DFT results

formula	symmetry	functional	calculated band gap [eV]
Rb<sub>2</sub>Hg<sub>3</sub>PbBi<sub>4</sub> intermetallic	P4mm	r2SCAN+rVV10	0.00
Tl<sub>2</sub>MgBr<sub>2</sub>Cl<sub>2</sub>	I4/mmm	DD-r2SCANH with spin-orbit coupling	5.04
SrPb(CO<sub>3</sub>)<sub>2</sub>	R3m	r2SCAN	3.86
strontium tungsten oxide Sr<sub>3</sub>WO<sub>6</sub>	R-3	G0W0 with spin-orbit coupling	5.12